DFT results

crystal; space group; case; method; lattice contribution to the thermal conductivity [W m⁻¹ K⁻¹]; monoisotopic lattice thermal conductivity [W m⁻¹ K⁻¹]; lattice thermal conductivity of a polycrystal with 100 nm grains [W m⁻¹ K⁻¹]; lattice thermal diffusivity α_L [mm²/s]; constant-volume volumetric heat capacity ρc_v [MJ/(m³ K)]; anharmonic phonon linewidth as a percentage of phonon frequency (weighted by heat capacity)
Hf3Ni4Bi2Sb2; I-42m, no. 121; at 600 K; r2SCAN; 3.8; 3.8; 2.4; 1.9; 2.00; 1.6